First-principles data

| formula | space group | functional | mixing enthalpy with respect to Cm In6NP3As2 and Cm In6NSb3As2 [meV atom⁻¹] |
|---|---|---|---|
| monoclinic In6NSbP2As2 | #8 | GGA-PBEsol | 15.12 |